Calculated properties

- amorphous In-Ga-Zn oxide (In:Ga:Zn = 5:1:6), Zn atom (neighbours O at 1.99, 2.06 and 2.07 Å; H at 1.64 Å; nearest metal In at 2.90 Å; 1.64 Å from the defect) at an O vacancy with one H 2.7 Å away (charge -1; as H on metal; the missing O was bonded to 1 In, 1 Ga and 1 Zn; the metals nearest to the vacant site are Ga at 1.6 Å, Zn at 1.7 Å, In at 2.3 Å, Zn at 3.2 Å and Zn at 3.7 Å): LAK ΔSCF on r2SCAN geometries (remark: not checked against measurements; a learned potential made the glass; it may ionize in a larger cell; metals trap two of the electrons, and in HSE06 such forms are almost never as stable as charge +1; without the cell's charged background, about 0.2 eV higher per unit of positive charge) Zn 2p BE shift vs. mean Zn BE of the defect-free film -0.14 eV